Q: What does PBE0-D3(BJ)/SMD//B3LYP-D4 give for SiGe etching by aqueous HF₂⁻ plus NH₄⁺ (cluster GeH(OH)₂-SiH₃, Ge-Si bond broken) (3 further explicit waters, etchant at 1 mol/L, its parts already together, associative path) (remark: this method missed its lab check; no saddle was found, so a constrained structure stands in for it)?
A: The ΔG‡(TS1) vs. separated reactants (Ge–F formation, 25 °C) is 51.3 kJ/mol.